Computed values

r2SCAN+rVV10 run on ZnF2(110) surface, ligand transfer F* + BBr3 → Br* + BFBr2, which hands Br to a top Zn atom (originally bonded to 5 F), 1.65 nm^2 surface supercell finished: bromine-zinc distance in the transition-state geometry, for the bond that forms = 2.52 Å, boron-fluorine distance in the transition-state geometry, for the bond that forms = 1.39 Å, B-Br separation at the saddle point (bond broken in the reaction) = 2.48 Å, lower limit of the imaginary vibrational frequency at the transition state = 73 1/cm